DFT results

## AuInS2 in I-42m
r2SCAN + SOC results
valence spin splitting: 150 meV
conduction spin splitting: 0.00 meV

## TlCoTc2O8 in C2/m
r2SCAN+U results
plasma frequency: 0.59 eV
rms Fermi velocity: 1.02 ×10⁵ m/s
resistivity times mean free path: 158 ×10⁻¹⁶ Ω m²
lowest plasma frequency: 0.46 eV
highest plasma frequency: 0.72 eV
resistivity times mean free path along best axis: 115 ×10⁻¹⁶ Ω m²

## Pd6AgAu5 in Cmmm
DFT-r2SCAN results
permittivity at 633 nm (ε1): -9.9
permittivity at 633 nm (ε2): 17

## ZrNiPt6 in C2/m
DFT-r2SCAN results
nearest neighbours (Ni–Pt): 2.71 Å
nearest neighbours (Pt–Pt): 2.74 Å
nearest neighbours (Zr–Pt): 2.79 Å